First-principles data

r²SCAN+rVV10 with HSE06 band edges run on monoclinic ordered CuAlTe1.5Se0.5 (C2, No. 5), nitrogen atom occupying a tellurium lattice site (N_Te), Wyckoff position 4c at (0.25, 0.74, 0.76), growth conditions giving the defect its lowest formation energy finished: defect formation energy E^f for a mid-gap Fermi level = 2.09 eV
r2SCAN meta-GGA run on tetragonal Pd8Ge (I4/mmm, No. 139), (301) surface, Pd8Ge termination above Pd8Ge finished: surface energy = 1.4 J/m2
HSE06 hybrid DFT run on Be2SeS (I-42d), S vacancy (remark: further charges may be stable) finished: transition level (+2/0) above Ev = 1.94 eV, transition level (+2/0) below Ec = 1.76 eV
HSE06 hybrid DFT run on Ba2Si3O8 (P21/c), Cl on O's site, site 4e at 0.23 0.23 0.48 finished: transition level (+1/-1) above Ev = 4.84 eV, transition level (+1/-1) below Ec = 1.46 eV
r2SCAN meta-GGA run on FeGaAl (Pmmm), (001) surface, ending in half a plane of Al over FeGa finished: surface energy = 1.5 J/m2
r2SCAN meta-GGA run on φ-Al10Mn3, (10-11) surface, 2 Al (out of 3 Al) termination above Mn2Al, 3 Al and 2 Al finished: vacuum work function = 4.3 eV
r²SCAN with HSE06 band edges run on zinc-blende indium mononitride, tin atom occupying an indium lattice site (Sn_In), chemical potentials set by the host's decomposition products (remark: further charges may be stable; Its formation energy is below zero at every Fermi level, so either the crystal takes up this defect in bulk, or a competing phase that would limit it isn't listed) finished: formation energy E_f of the defect with charge +1 for a Fermi level at the top of the valence band = -1.35 eV, formation energy E_f of the defect with charge 0 for a Fermi level at the top of the valence band = -0.89 eV
r2SCAN meta-GGA run on Ti3Ni4Zn (R-3m), (0001) surface, ending in Zn over Ni and, on the other side, ending in Ni over Ti finished: averaged surface energy E_surf = 1.87 J/m2, mean surface stress (fxx + fyy)/2 (tension positive) = 0.6 N/m